- trigonal RbAu3Se2 in P-3m1, +2.4% biaxial strain in the (0001) plane: GGA-PBEsol static relative permittivity 11.2
- rhombohedral SrSc2TiO6 in R32: GGA-PBE average electron effective mass 1.12 m₀